Formula; Space group; System; Method; Remark; Result
gaseous Si(SiMe3)Cl2⁻; -; singlet, anion of: dichloro(trimethylsilyl)silicon; ωB97X-D3(BJ); -; "interatomic distance d(Si-Si) 2.358 Å; Si–Cl distance (center to ligand) 2.214 Å; Cl-Si-Cl angle (at the central atom) 99 degrees; Cl-Si-Si angle (at the central atom) 92 degrees"
amorphous In-Ga-Zn oxide (In:Ga:Zn = 1:3:2); -; "O atom (bonded to 1 In, 1 Ga and 1 Zn; 4.00 Å from the defect) at interstitial H (charge -1; as a hydroxyl; nearest metals Zn at 2.6 Å, Ga at 2.6 Å, Ga at 2.7 Å, In at 3.3 Å and In at 3.3 Å)"; LAK on r2SCAN geometries; "such values missed their lab check; a learned potential made the glass; metals trap two of the electrons, and in HSE06 such forms are almost never as stable as charge +1"; C_Q(¹⁷O) 4.35 MHz
amorphous SiO2 surface with 4.1 OH groups per nm²; -; "band of the C-C stretch of CH bonded to two C and Hf (mixed with the skeletal bend at Hf bonded to five C, two N and O; the lower in wavenumber of 2 such; one mode per cell) at the reacting site before the step O-H* + O-Hf(C5H5)(NMe2)2* → (O)2Hf(C5H5)(NMe2)* + HNMe2 (earlier: HfCp(NMe2)3 binds at O-H and loses NMe2 as HNMe2), 1.5 nm² supercell"; PBEsol; "not checked against measurements; one small patch, and a learned potential made the glass"; out-of-plane IR intensity per cell 0.4 km/mol
amorphous InGaZnO4; -; "In atom (neighbours O at 2.09, 2.11, 2.12, 2.13 and 2.15 Å; nearest metal Ga at 2.93 Å; 2.5 Å from the defect) at an O vacancy (charge +1; the missing O was bonded to 1 In, 1 Ga and 2 Zn; nearest metals Ga at 1.9 Å, Zn at 2.0 Å, In at 2.5 Å, Zn at 2.6 Å and Zn at 3.3 Å)"; HSE06 on r2SCAN geometries; "not checked against measurements; a learned potential made the glass; it may ionize in a larger cell; this method's Ga and In couplings were 30 to 70% too small in two measured radicals; the isotropic part lacks core polarization; this form is never the stable one in HSE06"; "isotropic hyperfine constant A_iso of ¹¹⁵In 216 MHz; ¹¹⁵In hyperfine interaction along the principal axis of weakest coupling 209 MHz; ¹¹⁵In A-tensor principal value (middle by absolute value) 209 MHz; ¹¹⁵In A-tensor principal value (largest by absolute value) 231 MHz"
Ni4Sc3Ge4; Immm, orthorhombic; r2SCAN-relaxed structure, a < b < c; PBEsol; -; G/A (ballistic) across (111) 0.382 ×10¹⁵ S/m²
hydrogenated amorphous silicon nitride (SiN:H) with 20% H (modelled as Si44N62H26); -; reaction Si-N + HF → Si-F + H-N of one molecule with one Si-N bond, at one 1.78 Å bond picked for a low transition state, with the attacked Si bonded to 4 N, and the leaving N to 1 H and 2 Si at angles of 112° and 133° to the bond, at the transition state; r2SCAN+rVV10; "the glass is a bond-switching model; the highest of 2 saddles; the attacked bond doesn't fully break; a higher saddle may lie on the way"; "q_Bader(attacked Si) 3.01 e; q_Bader(leaving N) -1.74 e; QTAIM charge of the molecule's F atom -0.82 e; Bader effective charge of the H atom that undergoes transfer 0.54 e"
surface step TaCl5* + SiI3* → TaCl4* + SiClI3* on the silicon-terminated (10-12) face of TaSi2; -; -; rev-vdW-DF2; "this method missed its lab check; further bonds break past the saddle; the top lies below the separated reactants or products"; E_TS − E_IS, with the reactants adsorbed separately as the initial state 0.98 eV
Ru; P6_3/mmc, hexagonal; free-standing [2-1-10] nanowire (d = 1.51 nm), 36-atom repeat unit; r2SCAN; "magnetic here, unlike the bulk, perhaps spuriously; functionals differ widely on its moments; its moments gain little, and may vanish with more k-points"; "maximum magnetic moment per atomic site 0.53 μB; minimum local magnetic moment (negative if antiparallel to the largest) -0.50 μB; net magnetic moment per 36-atom cell (sum of atomic moments) 0.16 μB"
sp²-bonded amorphous BN; -; reaction B-N + HF → B-F + H-N of one molecule with one B-N bond, single site chosen for a low-energy product: bond length 1.51 Å, B under attack bound to 3 N, departing N bound to 3 B with angles of 105° and 135° to that bond; r2SCAN+rVV10; "the glass is a bond-switching model; the molecule splits at another bond first"; calculated Γ-point band gap of the product supercell 2.75 eV
bulk solid Ga2O3; C2/m; etch reaction 1/2 Ga2O3(s) + 3 CH3COOH(g) → Ga(CH3COO)3(g) + 1.5 H2O(g); HSE06-D3(BJ)//r2SCAN+rVV10; only r2SCAN+rVV10 has a lab check's verdict; overall reaction energy, normalized per atom removed 0.47 eV
tetragonal (P42/nmc) HfO2 with Si on 6.25% of the cation sites; -; clamped to the polar phase's (111) plane at +2% biaxial strain, in its own lowest orientation, one quasi-random Hf30Si2O64 cell; r2SCAN+rVV10; the tetragonal cell is distorted, and is tetragonal only on average; "average Bader charge per Si atom 3.31 e; average Bader charge per Hf atom 2.74 e; average Bader charge per O atom -1.39 e"
gas-phase protolysis CoCp2 + N2H4 → Co(NH2NH)Cp + CpH; -; -; PBE0-D3(BJ)//ωB97X-D3(BJ); the same calculation in ωB97M-V missed its lab check on activation energies; enthalpy of activation at 298 K (doublet pathway, from separated reactants) 104.6 kJ mol⁻¹
reaction NH2* + O* → NH* + OH* on the Co/Si-terminated CoSi2(110) surface; -; -; RPBE//rev-vdW-DF2; not checked against measurements; energy of reaction with all species adsorbed separately 0.69 eV
diamond cubic Si; Fd-3m; As on Si's site next to Ga on Si's site, charge 0; r2SCAN; "such values missed their lab check; one k-point can split like atoms by about 0.3 eV; the frozen core may make Si's shifts 10 to 20% too large"; "Si 2p BE(defective) − BE(pristine), initial state only, 3-atom mean for the lower-valued of 2 kinds of site at 3.0 Å from the defect centre -0.37 eV; initial-state ΔE_B(Si 2p) w.r.t. perfect crystal (avg. of 2 atoms at r = 3.0 Å from defect center, higher-valued of 2 site types at this r) 0.48 eV; initial-state Si 2p core-level shift ΔE_B with respect to the perfect crystal for the atom at 3.1 Å from the defect centre 0.47 eV; initial-state E_B(defective) − E_B(pristine) for Si 2p, averaged over 5 atoms 4.0 Å from the defect center 0.07 eV; initial-state E_B(defective) − E_B(pristine) for Si 2p, averaged over 3 atoms 4.8 Å from the defect center -0.09 eV"
isolated neutral B–N atom pair; -; lowest-energy electronic solution found, vs. two non-interacting atoms; scalar-relativistic Hartree-Fock; not checked against measurements; "interatomic potential at 0.25 Å 569.3 eV; interatomic potential at 0.3 Å 380.0 eV; interatomic potential at 0.35 Å 265.9 eV; interatomic potential at 0.4 Å 194.1 eV; interatomic potential at 0.45 Å 146.7 eV; interatomic potential at 0.5 Å 113.8 eV"
a-Si3N4 slab terminated by NH2 (4.3 nm⁻²) and NH (4.3 nm⁻²); -; "reaction N-H* + HfCl4 → N-HfCl3* + HCl at a full inhibitor layer of 1,2,4-triazole (bound by triazole + NH2* → C2H2N3* + NH3; 3.4 per nm²), 1.16 nm² surface unit cell"; optB88-vdW//r2SCAN+rVV10; "not checked against measurements; its edge-sharing tetrahedra may be unusually reactive; one patch of a glass that a learned potential made; the slab has a lower form"; "transition-state level, with the zero of energy at the separated reactants 0.40 eV; surface reaction barrier starting from the adsorbed state 1.94 eV; shift of the transition-state energy by the inhibitor, inhibited less uninhibited surface, each at its best site 1.62 eV; adsorbed-product state energy with respect to the isolated reactants -0.12 eV; energy of the separated products relative to the separated reactants 0.27 eV"
reaction Ti(CH3CH(CH3)OH)(CH3CH(CH3)O)N* → Ti(CH3CH(CH3)O)N* + CH3CH(CH3)OH* on N/Ti-terminated TiN(100); -; -; RPBE//rev-vdW-DF2; -; intrinsic activation energy of the surface step, from the adsorbed reactant 0.79 eV
wurtzite ZnO; P6_3mc, hexagonal; Si at the Zn position (Si(Zn)), charge +2, atom: Zn with 4 O at 1.94 to 2.14 Å, 3.3 Å from the defect; r2SCAN; -; "ground-state Bader charge of Zn 1.28 e; Δq_Bader(Zn) relative to the pristine bulk 0.01 e"
monoclinic ZrO2; P21/c; Nb migration by the vacancy mechanism, path: the lowest for long-range travel along one line, on Zr's site, paired with a vacancy of Zr, charge -3; r2SCAN; "a rival form or path lies close; not checked against measurements"; "minimum eigenvalue of ΔP_ij = P_ij(saddle) − ⟨P_ij(ground state)⟩, averaged over orientations, P being the elastic dipole tensor (positive for expansion) -8.1 eV; middle principal value of the elastic dipole difference between the transition state and the orientational average of the ground state, positive for expansion 7.6 eV; largest eigenvalue of ΔP_ij = P_ij(saddle) − ⟨P_ij(ground state)⟩ averaged over orientations (positive for lattice expansion) 12.2 eV"
OH-terminated amorphous TiO2 (4.1 OH nm⁻²); -; reaction Hf(NO3)4 → Hf(NO3)3* + NO3*, 1.46 nm² surface unit cell; HSE06-D3(BJ)//r2SCAN+rVV10; "r2SCAN+rVV10 missed its lab check on barriers; a lower path may exist; one patch of a glass that a learned potential made"; "surface reaction barrier starting from the adsorbed state 0.83 eV; transition-state level, with the zero of energy at the separated reactants -0.90 eV"
H interstitial in amorphous In-Ga-Zn-O (In:Ga:Zn = 1:3:6); -; -; HSE06 (relaxed in HSE06); "a learned potential made the glass; not checked against measurements; only 16 of 32 sites gave a value; a larger cell would probably lower r2SCAN's barrier at some sites"; std. dev. over sites of the lowest single-hop barrier, H from metal to hydroxyl, charge -1 0.33 eV
amorphous mixed oxide of indium, gallium and zinc in the atomic proportions 4:1:1; -; O atom (bonded to 3 In and 1 Zn at 1.89 to 2.21 Å), non-defective cell, melt-quench realization 3; r2SCAN with semicore states; "such values missed their lab check; a learned potential made the glass; the sign means little, as η is near 1"; C_Q(¹⁷O) -2.24 MHz
intermediate of the gas-phase ligand exchange Cu(iPr-amd) + BH3 → CuH + BH2N(C(CH3)(NCH(CH3)2))(CH(CH3)2); -; "singlet, with both the old and the new bonds; iPr-amd: N,N'-diisopropylacetamidinate"; ωB97X-D3(BJ); -; "ΔS(298 K, 1 bar) relative to separated reactants -176.4 J/(mol K); Cu–B bond length (additional bond between the reactants) 2.07 Å; MBO(Cu–B) for the additional bond between reactants 1 and 2 0.40; Cu–H bond length (additional bond between the reactants) 1.82 Å; MBO(Cu–H) for the additional bond between reactants 1 and 2 0.27; Σq_Hirshfeld (atoms of reactant 1) 0.36 e"
zinc-blende Si0.5Ge0.5; -; Pd at the Si position (Pd(Si)), ordered alloy, lowest-energy configuration for each charge state; HSE06; "the same atoms are lower as another defect; the spin is unsure; not checked against measurements"; "E(1+/0) - E_VBM 0.24 eV; ∂(ε(+1/0) − E_VBM)/∂P -7 meV/GPa; pressure coefficient of the (+1/0) transition level relative to the conduction band, as depth below the CBM -11 meV/GPa"